{"compound": "a bilayer of α-In2Se3-type In2S3 (fourfold side down) on α-In2Se3-type In2S3 (fourfold side up) in AcBbA CbBaC stacking", "system": "sites lettered from the bottom, anions in capitals", "method": "optB86b-vdW", "remark": "not checked against measurements; a layer's own planes slip at some shifts, so it may keep its form only by symmetry", "rigid-layer shear mode frequency [cm⁻¹]": 15.5, "rigid-layer breathing mode frequency [cm⁻¹]": 24.5}